Calculated properties

| Compound | Case | Theory | Remark | Arrhenius activation energy of the reaction from the adsorbed state (250 °C) [eV] | Log10 of the rate constant of the reaction from the adsorbed state in s⁻¹ (250 °C) | Log10 of the reverse rate constant in s⁻¹ (250 °C) | Log10 of the reaction probability per collision (250 °C) |
|---|---|---|---|---|---|---|---|
| amorphous SiO$_2$ with 4.1×10¹⁴ OH/cm² | reaction O-H* + Ru(EtCp)2 → O-Ru(EtCp)* + EtCpH (Ru(EtCp)2 = bis(ethylcyclopentadienyl)ruthenium) at a full inhibitor layer of pivalic acid (bound by tBuCOOH + OH* → C5H9O2* + H2O; 2.8 per nm²), less one molecule per cell,, 1.45 nm² cell, gas at 10 Pa | transition-state theory on HSE06-D3(BJ)//r2SCAN+rVV10 | not checked against measurements; an unconfirmed saddle; one patch of a glass that a learned potential made; the slab has a lower form; with estimated vibrations | 2.28 | -10.9 | 7.8 | -21.3 |